Relaxed structures from a DFT study of Ta at the coincidence interface of Rh(111) with O-terminated α-quartz SiO2(0001)

They can include metastable forms and reference structures, such as a clean host or a free molecule. Learned potentials proposed many of the starting structures, and made any amorphous part.

A periodic cell (O48Rh91Si20Ta), relaxed in r2SCAN with the first 25 atoms held:
160
Lattice="9.4058 2.3273 0 -6.7184 6.982 0 1.2485 0.1723 25.9086" pbc="T T T"
Si 6.759 2.801 22.11
Si -1.368 5.138 22.058
Si 3.538 5.823 22.062
Si 2.086 1.313 22.208
O 3.373 4.377 22.746
O -1.417 3.805 22.944
O 6.399 4.162 22.872
O -1.533 6.417 23.088
O -4.511 6.906 23.083
O 6.554 1.607 23.213
O 1.36 2.375 23.244
O 3.611 6.901 23.314
Rh -2.983 6.443 24.559
Rh 3.714 4.147 24.734
Rh -0.254 1.803 24.829
Rh 5.121 1.808 24.815
Rh 1.062 4.144 24.845
Rh 6.403 4.155 24.824
Rh -0.327 6.392 24.82
Rh 5.032 6.444 24.834
Rh 1.053 8.769 24.837
Rh 3.719 8.832 24.817
Rh 2.431 1.874 24.937
Rh -1.655 4.065 24.865
Rh 2.333 6.461 24.858
Rh 2.525 0.857 1.033
Rh 3.842 3.189 1.03
Rh 6.536 3.202 1.033
Rh -2.903 5.51 1.05
Rh -0.202 5.504 1.026
Rh 5.158 5.518 1.043
Rh 1.171 7.855 1.038
Rh -0.175 0.841 1.101
Rh -1.545 3.188 1.1
Rh 1.174 3.193 1.107
Rh 2.496 5.506 1.105
Rh -1.528 7.823 1.109
Rh 3.862 7.845 1.055
Rh 2.524 2.38 3.245
Rh 7.892 2.375 3.232
Rh -4.202 4.722 3.234
Rh 3.864 4.704 3.242
Rh -5.539 7.035 3.241
Rh -0.172 7.028 3.241
Rh -0.166 2.381 3.262
Rh 5.214 2.376 3.26
Rh -1.52 4.701 3.268
Rh 1.175 4.717 3.256
Rh 6.552 4.701 3.257
Rh -2.845 7.033 3.274
Rh 2.518 7.034 3.277
Rh 6.566 1.599 5.436
Rh -2.847 3.919 5.443
Rh -0.151 3.919 5.441
Rh 2.535 3.916 5.444
Rh 5.217 3.919 5.436
Rh 7.914 3.924 5.445
Rh -4.183 6.249 5.447
Rh -1.493 6.243 5.45
Rh 3.88 6.246 5.446
Rh 1.201 6.25 5.439
Rh 2.541 8.577 5.445
Rh 1.199 1.592 5.453
Rh 3.876 1.593 5.457
Rh -0.135 0.803 7.638
Rh -1.47 3.122 7.636
Rh 3.89 3.135 7.648
Rh 6.586 3.127 7.633
Rh -2.812 5.46 7.639
Rh -0.119 5.476 7.616
Rh 5.233 5.466 7.618
Rh -1.474 7.796 7.646
Rh 1.223 7.793 7.616
Rh 2.545 0.815 7.651
Rh 1.205 3.14 7.653
Rh 2.552 5.456 7.653
Rh 3.895 7.792 7.651
Rh 5.251 2.366 9.8
Rh 7.956 2.362 9.826
Rh -1.458 4.642 9.796
Rh 1.243 4.665 9.821
Rh 3.894 4.674 9.82
Rh 6.604 4.676 9.778
Rh -5.492 7.001 9.827
Rh -2.814 7.007 9.786
Rh -0.088 7.01 9.775
Rh 5.26 7.01 9.785
Rh 2.54 2.347 9.903
Rh -0.113 2.359 9.857
Rh 2.589 7.007 9.899
Rh 3.934 1.597 11.936
Rh -2.781 3.906 11.919
Rh 5.297 3.883 11.917
Rh -1.417 6.199 11.923
Rh -0.089 8.558 11.922
Rh 1.221 1.503 12.04
Rh -0.066 3.901 11.993
Rh 7.922 3.954 11.998
Rh -4.151 6.208 11.991
Rh 1.256 6.227 11.964
Rh 3.95 6.236 11.993
Rh 2.554 8.547 12.029
Rh 2.672 3.847 12.193
O 0.902 4.975 13.594
O 5.49 5.8 13.636
O 9.792 2.504 13.747
O 4.452 1.578 13.976
O 7.99 4.427 13.96
Ta -2.025 6.697 14.13
O 3.234 3.85 14.227
O -3.888 6.014 14.274
Si 8.905 3.402 14.793
O -0.304 6.827 14.906
Si 5.686 6.81 14.866
Si 0.89 5.715 15.02
Si 4.013 2.766 15.065
O -2.146 4.849 15.413
O 2.297 6.349 15.465
O 0.618 1.825 15.702
O 5.414 3.194 15.739
O 7.977 2.54 15.832
O 3.231 1.792 16.107
O 4.833 6.356 16.133
O 0.377 4.74 16.21
Si 6.601 2.604 16.676
Si 3.332 6.063 16.677
Si 1.779 1.511 16.759
Si -1.132 4.674 16.756
O -0.464 8.117 17.23
O -1.36 3.221 17.343
O 3.2 4.56 17.265
O -5.002 6.955 17.259
O -1.478 5.835 17.82
O 3.042 7.097 17.871
O 1.673 2.495 18.03
O 6.661 3.516 18.005
Si 2.478 3.8 18.523
Si -0.97 7.245 18.481
Si 3.699 8.449 18.457
Si 7.259 4.88 18.584
O 6.093 5.897 18.993
O 9.219 2.325 19.1
O 1.375 4.758 19.17
O -2.203 7.96 19.238
O 0.241 7.035 19.53
O 3.596 3.405 19.613
O 4.785 8.082 19.583
O 8.264 4.628 19.825
Si 5.683 6.897 20.192
Si 4.35 2.17 20.338
Si 1.036 5.855 20.296
Si 9.081 3.33 20.357
O 5.814 2.634 20.807
O 1.154 1.323 20.886
O -2.432 5.258 20.857
O 2.381 6.336 21.035
O 4.918 6.002 21.266
O 0.103 5.208 21.416
O 3.554 1.659 21.643
O 8.282 2.667 21.583

A slab (O48Rh91Si20Ta, net moment 3.8 μB), relaxed in r2SCAN with the first 25 atoms held:
160
Lattice="9.4058 2.3273 0 -6.7184 6.982 0 0 0 39.36" pbc="T T F"
Si 6.759 2.801 15.211
Si -1.368 5.138 15.159
Si 3.538 5.823 15.162
Si 2.086 1.313 15.308
O 3.373 4.377 15.846
O -1.417 3.805 16.044
O 6.399 4.162 15.973
O -1.533 6.417 16.189
O -4.511 6.906 16.183
O 1.36 2.375 16.344
O -0.164 8.589 16.314
O 3.611 6.901 16.414
Rh -2.983 6.443 17.659
Rh 3.714 4.147 17.835
Rh -0.254 1.803 17.93
Rh 5.121 1.808 17.916
Rh 1.062 4.144 17.946
Rh 6.403 4.155 17.924
Rh -0.327 6.392 17.92
Rh 5.032 6.444 17.935
Rh -5.687 6.505 17.917
Rh 1.053 8.769 17.938
Rh 2.431 1.874 18.037
Rh -1.655 4.065 17.965
Rh 2.333 6.461 17.959
O -1.006 1.521 6.524
O 3.762 2.564 6.52
O -4.144 4.891 6.537
O 0.38 6.109 6.499
O 3.2 3.736 7.466
O -4.699 6.041 7.514
O -0.064 7.27 7.523
O -1.516 2.644 7.559
Si 0.859 6.036 8.042
Si -0.59 1.413 8.085
Si 4.128 2.558 8.097
Si -3.8 4.827 8.117
O 2.369 6.276 8.489
O 0.898 1.685 8.585
O 5.586 2.907 8.634
O -2.351 5.136 8.695
O 3.458 1.509 9.122
O 8.158 2.642 9.066
O 0.23 5.002 9.105
O 4.898 6.103 9.114
Si 1.971 1.363 9.742
Si 6.692 2.545 9.747
Si 3.395 5.959 9.69
Si -1.219 4.814 9.79
O 3.217 4.478 10.314
O -4.934 6.85 10.318
O -0.268 8.047 10.333
O -1.294 3.297 10.351
O 3.127 7.01 10.89
O 1.787 2.4 10.974
O 6.607 3.58 10.985
O -1.406 5.822 11.041
Si -5.677 6.042 11.51
Si -2.097 2.58 11.567
Si 2.479 3.736 11.559
Si -0.883 7.244 11.598
O -3.242 3.576 12.082
O 1.359 4.684 12.22
O 2.533 9.227 12.165
O -2.122 8.008 12.3
O 3.556 3.381 12.707
O -4.617 5.713 12.671
O 0.303 7.034 12.676
O -1.086 2.245 12.79
Si -3.703 4.544 13.283
Si -0.312 0.956 13.397
Si 4.353 2.175 13.425
Si 1.047 5.782 13.367
O 5.796 2.666 13.923
O 1.147 1.295 13.987
O -2.453 5.268 13.987
O 2.384 6.27 14.118
O 4.922 5.984 14.359
O 0.096 5.159 14.495
O 8.266 2.673 14.641
O 3.553 1.639 14.726
Rh 5.074 3.375 20.046
Rh 7.77 3.384 20.049
Rh 1.031 5.691 20.044
Rh 1.055 1.028 20.12
Rh 3.757 1.041 20.053
Rh -3.014 3.374 20.057
Rh -0.313 3.374 20.118
Rh 2.403 3.379 20.121
Rh -4.315 5.701 20.073
Rh -1.672 5.697 20.059
Rh 3.726 5.691 20.126
Rh -0.295 8.009 20.127
Rh 2.403 8.039 20.058
Rh -1.639 2.573 22.279
Rh 1.046 2.579 22.292
Rh 3.736 2.572 22.258
Rh 6.426 2.576 22.284
Rh 9.105 2.573 22.26
Rh -2.986 4.916 22.251
Rh -0.309 4.901 22.289
Rh 2.386 4.912 22.285
Rh 5.077 4.9 22.27
Rh -4.326 7.23 22.27
Rh -1.629 7.232 22.292
Rh 1.042 7.228 22.274
Rh 3.735 7.229 22.3
Rh -0.297 1.802 24.481
Rh 2.397 1.797 24.48
Rh 5.077 1.797 24.48
Rh -1.647 4.132 24.474
Rh 1.041 4.132 24.478
Rh 3.737 4.122 24.46
Rh 6.42 4.128 24.469
Rh -5.669 6.459 24.474
Rh -2.982 6.457 24.472
Rh -0.3 6.456 24.485
Rh 2.39 6.457 24.472
Rh 5.077 6.458 24.469
Rh 1.043 8.787 24.478
Rh -3 3.363 26.638
Rh 2.402 3.373 26.643
Rh 2.396 7.997 26.644
Rh 1.04 1.036 26.678
Rh 3.731 1.032 26.685
Rh -0.298 3.35 26.689
Rh 5.084 3.356 26.678
Rh 7.769 3.358 26.681
Rh -4.334 5.691 26.684
Rh -1.638 5.677 26.69
Rh 1.042 5.68 26.68
Rh 3.736 5.684 26.679
Rh -0.289 8.015 26.703
Rh 2.392 4.913 28.846
Rh 5.077 4.906 28.847
Rh -1.632 2.584 28.892
Rh 1.045 2.572 28.892
Rh 3.733 2.583 28.853
Rh 6.422 2.583 28.881
Rh 9.103 2.59 28.889
Rh -2.987 4.906 28.852
Rh -0.299 4.909 28.879
Rh -4.326 7.239 28.874
Rh -1.642 7.235 28.886
Rh 1.053 7.235 28.858
Rh 3.738 7.234 28.852
Ta -0.297 1.806 31.002
Rh 1.053 4.127 31.04
Rh 3.694 4.134 31.011
Rh 6.424 4.143 31.041
Rh 5.094 6.424 31.013
Rh -5.683 6.457 31.038
Rh 2.41 6.494 31.013
Rh 2.378 1.774 31.05
Rh 5.084 1.908 31.057
Rh -1.611 4.143 31.052
Rh -3.078 6.415 31.055
Rh -0.212 6.402 31.061
Rh 1.023 8.814 31.052
Rh -1.646 7.237 32.871

A slab (O48Rh91Si20Ta), relaxed in r2SCAN with the first 25 atoms held:
160
Lattice="9.4058 2.3273 0 -6.7184 6.982 0 0 0 39.36" pbc="T T F"
Si 6.759 2.801 15.211
Si -1.368 5.138 15.159
Si 3.538 5.823 15.162
Si 2.086 1.313 15.308
O 3.373 4.377 15.846
O -1.417 3.805 16.044
O 6.399 4.162 15.973
O -1.533 6.417 16.189
O -4.511 6.906 16.183
O 1.36 2.375 16.344
O -0.164 8.589 16.314
O 3.611 6.901 16.414
Rh -2.983 6.443 17.659
Rh 3.714 4.147 17.835
Rh -0.254 1.803 17.93
Rh 5.121 1.808 17.916
Rh 1.062 4.144 17.946
Rh 6.403 4.155 17.924
Rh -0.327 6.392 17.92
Rh 5.032 6.444 17.935
Rh -5.687 6.505 17.917
Rh 1.053 8.769 17.938
Rh 2.431 1.874 18.037
Rh -1.655 4.065 17.965
Rh 2.333 6.461 17.959
O -1.014 1.529 6.528
O 3.762 2.567 6.521
O -4.139 4.891 6.539
O 0.379 6.109 6.5
O 3.198 3.739 7.467
O -4.697 6.041 7.513
O -0.065 7.271 7.525
O -1.521 2.648 7.567
Si 0.859 6.036 8.043
Si -0.594 1.416 8.087
Si 4.125 2.561 8.098
Si -3.799 4.828 8.119
O 2.369 6.276 8.489
O 0.895 1.685 8.584
O 5.582 2.91 8.638
O -2.352 5.14 8.701
O 3.454 1.51 9.121
O 8.155 2.642 9.066
O 0.23 5.002 9.106
O 4.898 6.105 9.116
Si 1.969 1.364 9.741
Si 6.689 2.545 9.749
Si 3.395 5.96 9.691
Si -1.218 4.814 9.793
O 3.218 4.479 10.315
O -4.936 6.851 10.319
O -0.271 8.048 10.334
O -1.293 3.297 10.352
O 3.125 7.011 10.892
O 1.784 2.402 10.973
O 6.607 3.58 10.988
O -1.402 5.82 11.046
Si -5.678 6.042 11.51
Si -2.097 2.58 11.569
Si 2.478 3.737 11.559
Si -0.883 7.244 11.6
O -3.243 3.578 12.082
O 1.359 4.685 12.22
O 2.532 9.229 12.166
O -2.123 8.007 12.302
O 3.555 3.38 12.707
O -4.618 5.713 12.672
O 0.304 7.037 12.678
O -1.087 2.246 12.793
Si -3.704 4.544 13.283
Si -0.313 0.957 13.398
Si 4.353 2.175 13.425
Si 1.047 5.783 13.367
O 5.796 2.666 13.923
O 1.147 1.295 13.987
O -2.454 5.268 13.988
O 2.383 6.271 14.12
O 4.921 5.983 14.358
O 0.095 5.159 14.494
O 8.267 2.673 14.642
O 3.553 1.64 14.727
Rh 5.074 3.372 20.046
Rh 7.769 3.382 20.048
Rh 1.029 5.689 20.043
Rh 1.054 1.027 20.12
Rh 3.756 1.039 20.053
Rh -3.016 3.373 20.057
Rh -0.315 3.372 20.118
Rh 2.402 3.378 20.122
Rh -4.317 5.7 20.072
Rh -1.675 5.694 20.059
Rh 3.725 5.689 20.124
Rh -0.297 8.007 20.127
Rh 2.402 8.036 20.058
Rh -1.641 2.569 22.279
Rh 1.042 2.575 22.292
Rh 3.734 2.57 22.259
Rh 6.422 2.574 22.285
Rh 9.102 2.569 22.26
Rh -2.99 4.913 22.253
Rh -0.311 4.896 22.291
Rh 2.383 4.907 22.283
Rh 5.075 4.898 22.267
Rh -4.331 7.225 22.27
Rh -1.632 7.228 22.295
Rh 1.039 7.222 22.275
Rh 3.729 7.226 22.297
Rh -0.302 1.797 24.484
Rh 2.395 1.793 24.477
Rh 5.072 1.795 24.479
Rh -1.654 4.129 24.472
Rh 1.043 4.127 24.479
Rh 3.732 4.118 24.465
Rh 6.413 4.128 24.47
Rh -5.677 6.448 24.476
Rh -2.99 6.449 24.471
Rh -0.303 6.45 24.484
Rh 2.387 6.453 24.475
Rh 5.072 6.45 24.473
Rh 1.037 8.779 24.475
Rh 1.035 1.029 26.668
Rh 3.727 1.021 26.678
Rh -2.989 3.338 26.661
Rh -0.302 3.342 26.68
Rh 5.067 3.348 26.677
Rh 2.373 3.361 26.666
Rh 7.764 3.351 26.671
Rh -4.333 5.673 26.684
Rh -1.64 5.673 26.683
Rh 1.042 5.684 26.679
Rh 3.73 5.676 26.688
Rh -0.298 8.009 26.695
Rh 2.398 8.012 26.667
Rh 3.721 2.565 28.845
Rh -2.978 4.899 28.843
Rh -4.327 7.232 28.847
Rh 1.039 7.24 28.849
Rh -1.649 2.581 28.869
Rh 1.05 2.573 28.869
Rh 6.416 2.571 28.854
Rh 9.1 2.572 28.864
Rh -0.308 4.904 28.852
Rh 2.382 4.905 28.856
Rh 5.075 4.895 28.858
Rh -1.647 7.229 28.866
Rh 3.734 7.231 28.862
Rh -0.302 1.798 31.012
Rh 2.366 1.797 31.025
Rh -1.638 4.114 31.028
Rh 1.053 4.109 31.019
Rh 3.711 4.137 31.016
Rh 6.426 4.146 31.021
Rh 5.068 6.43 31.017
Rh -5.7 6.451 31.018
Rh 2.405 6.462 31.017
Rh 1.049 8.797 31.027
Rh 5.066 1.907 31.105
Rh -3.084 6.394 31.105
Rh -0.205 6.403 31.109
Ta -1.648 7.228 32.728
